Simulation summary

alpha-cristobalite SiO2 (101) surface carrying 4.9 × 10¹⁴ single silanols/cm², gain peak (mostly the O-H stretch of hydrogen-bonded OH bonded to Si) in the infrared difference spectrum (after less before, reacting groups only, field normal to the surface, 20 cm-1 line width) of the step O-H* + SiMe2(NMe2)2 → O-SiMe2(NMe2)* + HNMe2, A_cell = 1.6 nm² by r²SCAN+rVV10 (remark: such values missed their lab check in r2SCAN+rVV10; the product may have lower forms) → wave number (harmonic) 2454 cm⁻¹